With r2SCAN on r2SCAN+rVV10 geometries, we obtain for a surface Rh atom (bonded to 9 Rh, and to O of the adsorbate; 0.1 Å above the adsorbate-free surface's top heavy atom; one of 2 alike) beside intact adsorbed acetylacetone (enol) on pristine rhodium (111) substrate (adsorbate coverage of 1.01 per nm²) a Bader charge of Rh (ground state) of 0.09 e, a Bader charge of Rh (with the core hole, counting its charge) of -0.03 e and a range of the initial-state Rh 3d5/2 shifts over the like atoms (highest less lowest) of 0.21 eV.